When an oxygen–tungsten defect pair (O<sub>i</sub>–W<sub>In</sub>) in InGaZnO<sub>4</sub> (P2/m) (Ga and Zn ordered in rows, charge +1, on the In site with 6 O at 2.17 to 2.23 Å, atom: W with 7 O at 1.82 to 2.18 Å, part of the defect) is calculated with HSE06 ΔSCF on r2SCAN geometries (remark: such values missed their lab check, which had only other elements), the core-level W 4f binding-energy shift (relative to W on Ga's site at charge +3) is -1.44 eV.